DFT results

When TlInS2 (thallium indium sulfide) [R-3m] is calculated with r²SCAN, the shear modulus μ is 26 GPa and the E-modulus is 66 GPa. We ran r²SCAN on Ba2InSbO6 [Fm-3m] and found that its shear modulus μ is 90 GPa and its E-modulus is 225 GPa.